1. P-31m CaSb2O6(10-11) on R-3m KTbS2(0001): r2SCAN+rVV10 work of separation 0.335 J/m², shortest film–substrate distance 2.69 Å, interface dipole (ID) 2.39 eV
2. YN (100)/hexagonal CdS (101̄0) interface, lattice match 2: r2SCAN+rVV10 work of separation 0.978 J/m², shortest film–substrate distance 2.27 Å, interface dipole (ID) -2.03 eV
3. Lu₂Sn₂O₇ (110)/rhombohedral GeTe (112̄0) interface: r2SCAN+rVV10 work of separation 0.917 J/m², shortest film–substrate distance 1.87 Å, interface dipole (ID) -1.56 eV
4. Fm-3m Pt(111) on R-3m SmSI(0001): r2SCAN+rVV10 (remark: this method failed a lab check: work of separation) work of separation 0.512 J/m²
5. fluorite-structured PbF₂ (110)–Tl (0001) interface: r2SCAN+rVV10 (remark: this method failed a lab check: a work of adhesion's change between two substrates) work of separation 0.360 J/m², effective work of adhesion min(W_sep, 2γ_metal) 0.363 J/m², angle of contact 103 degrees
6. Pm-3m AuZn(111) on R-3m Bi2Te3(0001): r2SCAN+rVV10 (remark: this method failed a lab check: work of separation) work of separation 0.778 J/m²
7. V-terminated 211 MAX-structured V₂AlC (0001)–Cu (001) interface: r2SCAN+rVV10 work of separation 4.46 J/m², effective work of adhesion min(W_sep, 2γ_metal) 4.04 J/m², angle of contact 0 degrees, interface spacing 2.08 Å
8. SrAg₅ (101̄0)/cubic CsPbBr₃ (100) interface: r2SCAN+rVV10 (remark: this method failed a lab check: work of separation) work of separation 1.14 J/m²
9. SrIn₂O₄ (100)/RbLuO₂ (0001) interface: r2SCAN+rVV10 work of separation 1.29 J/m², shortest film–substrate distance 2.63 Å, interface dipole (ID) 2.72 eV
10. CsPbCl₃ (100)/CuInS₂ (110) interface, lattice match 2: r2SCAN+rVV10 work of separation 0.488 J/m², shortest film–substrate distance 2.45 Å, interface dipole (ID) -0.974 eV
11. BaAg₅ (112̄1)/YScO₃ (110) interface: r2SCAN+rVV10 (remark: this method failed a lab check: work of separation) work of separation 1.09 J/m²
12. CaHBr (001)/CdO (100) interface: r2SCAN+rVV10 work of separation 0.342 J/m², shortest film–substrate distance 3.24 Å, interface dipole (ID) -0.284 eV
13. MgTe₂O₅ (110)/PbS (110) interface, lattice match 2: r2SCAN+rVV10 work of separation 0.416 J/m², shortest film–substrate distance 2.52 Å, interface dipole (ID) 0.899 eV
14. In₄Sn₃O₁₂ (011̄)/hexagonal MoTe₂ (0001) interface: r2SCAN+rVV10 work of separation 0.558 J/m², shortest film–substrate distance 3.14 Å, interface dipole (ID) 0.593 eV
15. Nb₃Al₂C (100)/Hf (101̄0) interface: r2SCAN+rVV10 work of separation 4.62 J/m², shortest film–substrate distance 2.18 Å, contact potential difference Φ(Nb₃Al₂C) − Φ(Hf) 0.205 eV
16. ZnP₂ (001)/NdB₃O₆ (101̄) interface: r2SCAN+rVV10 work of separation 0.420 J/m², shortest film–substrate distance 2.15 Å, interface dipole (ID) 0.741 eV
17. MgGeAs₂ (100)/AlP (110) interface: r2SCAN+rVV10 work of separation 1.03 J/m², shortest film–substrate distance 2.33 Å, interface dipole (ID) -1.14 eV
18. I4/mmm MoSi2(110) on I41/a SrZnF4(112), fit 3: r2SCAN+rVV10 (remark: this method failed a lab check: work of separation) work of separation 0.748 J/m²
19. TaSe₃ (001)/cubic CdSe (110) interface: r2SCAN+rVV10 (remark: this method failed a lab check: work of separation) work of separation 0.254 J/m²
20. Bi (0001)/Cr₅B₃ (001) interface: r2SCAN+rVV10 work of separation 2.41 J/m², shortest film–substrate distance 2.61 Å, contact potential difference Φ(Bi) − Φ(Cr₅B₃) -0.305 eV
21. monoclinic MoO₂ (100)/ZrSi (001) interface, lattice match 2: r2SCAN+rVV10 work of separation 2.56 J/m², shortest film–substrate distance 2.04 Å, contact potential difference Φ(MoO₂) − Φ(ZrSi) 0.693 eV
22. TiAl(101) on CaO(001) (rock salt structure): r2SCAN+rVV10 (remark: this method failed a lab check: a work of adhesion's change between two substrates) work of separation 1.06 J/m², effective work of adhesion min(W_sep, 2γ_metal) 1.06 J/m², angle of contact 119 degrees
23. BiGaO₃ (001)/La₂Si₂O₇ (011) interface: r2SCAN+rVV10 work of separation 0.769 J/m², shortest film–substrate distance 2.31 Å, interface dipole (ID) 0.348 eV
24. Pd (111)/NaBiO₃ (0001) interface: r2SCAN+rVV10 (remark: this method failed a lab check: work of separation) work of separation 1.33 J/m²